ordered AlAs0.25Sb0.75 (I-42m); PET-OMat-S (machine-learned potential); incompressibility 52 GPa
V3Se2Te4 (P3m1), magnetic ordering: ferromagnetic; DFT-LDA (remark: doubtful: it includes the strain energy of another functional's geometry); formation energy from the elements -0.39 eV per atom
Mn4NiIr3 (I4/mmm); PBEsol+DMFT; largest long-lived d-shell local moment in the paramagnetic state 3.526 μB; largest unscreened (instantaneous) d-shell local moment 3.701 μB
ZnSnAsP (I2_12_12_1), under uniaxial strain of +3.6% in the [100] direction; HSE06 hybrid DFT; calculated min. direct gap 1.021 eV; harmonic mean of the directional hole effective masses 0.156 m0; E_strain 6.649 meV per atom; longitudinal stress in uniaxial tension (+) or compression (−) 2.625 GPa